Rh$_4$Ru$_4$Mn$_4$Si$_3$Ge (P$\bar{4}$3m) | PBEsol+DMFT | highest long-lived on-site d-electron moment in the paramagnetic (PM) phase 3.659 μ_B | maximum short-time (τ = 0) d-shell moment 3.806 μ_B
Mn$_7$As$_4$ (P$\bar{6}$m2) | PBEsol+DMFT | highest long-lived on-site d-electron moment in the paramagnetic (PM) phase 3.892 μ_B | maximum short-time (τ = 0) d-shell moment 3.986 μ_B
Ti$_2$Hf$_2$N$_3$ (C2/m), (001) slab, film 5.1 angstroms in thickness | PBEsol+DMFT | highest long-lived on-site d-electron moment in the paramagnetic (PM) phase 0.214 μ_B | maximum short-time (τ = 0) d-shell moment 1.492 μ_B | quasiparticle mass renormalization 1.169
FeMnBaAs$_2$ (I$\bar{4}$m2), neutral Fe vacancy (VFe), 25-atom supercell | PBEsol+DMFT | highest long-lived on-site d-electron moment in the paramagnetic (PM) phase 3.457 μ_B | maximum short-time (τ = 0) d-shell moment 3.642 μ_B
Al$_2$RhFe (P4/mmm), (110) slab, film 4.1 angstroms in thickness | PBEsol+DMFT | highest long-lived on-site d-electron moment in the paramagnetic (PM) phase 1.864 μ_B | maximum short-time (τ = 0) d-shell moment 2.301 μ_B
Co$_7$Ge$_3$Si (P3m1), Sb incorporated on the Ge sublattice (SbGe) (8-fold site), 16.7% Sb substitution | PBEsol+DMFT | highest long-lived on-site d-electron moment in the paramagnetic (PM) phase 0.511 μ_B | maximum short-time (τ = 0) d-shell moment 1.497 μ_B
AlCo$_2$Zr$_2$ (P4/mbm), (100) slab, film 3.4 angstroms in thickness | PBEsol+DMFT | highest long-lived on-site d-electron moment in the paramagnetic (PM) phase 0.079 μ_B | maximum short-time (τ = 0) d-shell moment 1.434 μ_B | quasiparticle mass renormalization 1.138
V$_2$TiBaO$_8$ (P$\bar{3}$m1), Br incorporated on the O sublattice (Br$_{O}$) (1-fold site), on 1 of 24 sublattice sites | PBEsol+DMFT | highest long-lived on-site d-electron moment in the paramagnetic (PM) phase 0.830 μ_B | maximum short-time (τ = 0) d-shell moment 1.614 μ_B